## ordered Mo0.75W0.25S2 (Pmm2), (010)-plane biaxial strain: +0.8%
CHGNet 0.3.0+D3(BJ) (machine-learned potential) results
energy relative to the unstrained cell: 1.645 meV/atom
mean in-plane stress, positive in tension: 1.977 GPa

## La3FeAl2O9 (P4/mmm), (001)-plane biaxial strain: -1%
MACE-MPA-0 (machine-learned potential) results
energy relative to the unstrained cell: 2.521 meV/atom
mean in-plane stress, positive in tension: -3.583 GPa

## beta-InI3, (001)-plane biaxial strain: +1.5%
PET-MAD-S 1.6+D3(BJ) (machine-learned potential) results
energy relative to the unstrained cell: 0.785 meV/atom
mean in-plane stress, positive in tension: 0.184 GPa

## ordered Ge0.25Si0.75O2 (P2/m), uniaxial strain ε = -1.2% along [100]
PET-OMat-S (machine-learned potential) results
energy relative to the unstrained cell: 1.064 meV/atom
uniaxial stress, positive in tension: -3.444 GPa

## Al2SnO5 (P-1), (001)-plane biaxial strain: -1.6%
SevenNet-l3i5 (machine-learned potential) results
energy relative to the unstrained cell: 3.819 meV/atom
mean in-plane stress, positive in tension: -3.548 GPa

## Si (I-43m), +3.6% uniaxial strain along [001], other dimensions held
GFN1-xTB (tight binding) results
energy relative to the unstrained cell: 10.91 meV/atom
uniaxial stress, positive in tension: 3.890 GPa

## InAlN2 (Cm), -2.25% uniaxial strain along [010], other dimensions held
DFT-PBEsol results
energy relative to the unstrained cell: 6.009 meV/atom
uniaxial stress, positive in tension: -6.572 GPa

## ordered Mg0.375Zn0.625O (Pm), uniaxial strain ε = +1% along [001]
rigid-ion Morse (force field) results
energy relative to the unstrained cell: 0.386 meV/atom
uniaxial stress, positive in tension: 1.061 GPa

## ordered PtGe0.5Si0.5 (Pmc2_1), strained +1.5% in shear between [100] and [001]
MACE-MPA-0 (machine-learned potential) results
energy relative to the unstrained cell: 0.517 meV/atom
shear stress: 0.689 GPa

## VCo2NiSi2 (P21/m), -1% uniaxial strain along [001]
PET-OMat-S (machine-learned potential) results
energy relative to the unstrained cell: 0.824 meV/atom
uniaxial stress, positive in tension: -2.228 GPa

## ordered Sn0.2Si0.3Ge0.5 (Cm), +2.4% biaxial (100) strain at constant perpendicular cell length
DFT-PBEsol results
energy relative to the unstrained cell: 13.29 meV/atom
mean in-plane stress, positive in tension: 3.572 GPa

## zincochromite (ZnCr2O4), (001)-plane biaxial strain: -1.2%
LDA+U results
remark: not the ground state; doubtful: it includes the strain energy of another functional's geometry
energy relative to the unstrained cell: 1.397 meV/atom